{"compound": "VWFe₂", "system": "slab cut parallel to the (110) plane, about 8 Å thick, with Ni for the outermost Fe", "method": "HSE12s", "computed VBM–CBM gap [eV]": 0.0}
{"compound": "Zn₂In₂S₅", "system": "neutral V_Zn (site 2 of 2) in a sheet, 36-atom cell", "method": "HSE06 hybrid DFT", "remark": "doubtful: the moment doesn't fit the electron count, so bands are partly filled on this k-mesh", "computed largest energy gap near the Fermi level [eV]": 0.696, "computed occupied-unoccupied gap [eV]": 0.000, "total spin moment per cell [μB]": 1, "largest local magnetic moment (spin contribution) [μB]": 0.494}